At the GGA-PBEsol level, Lu3AcO6 in Cm, monoclinic shows a mean distance from Ac to its 7 nearest neighbours of 2.552 Å and a mean distance from Lu to its 7 nearest neighbours of 2.385 Å.